First-principles data

- interstitial O at the (011) twin boundary in MnP-type NiSi, most stable site, one solute atom per 0.66 nm²: r2SCAN net atomic charge of the O solute (Bader) -1.77 e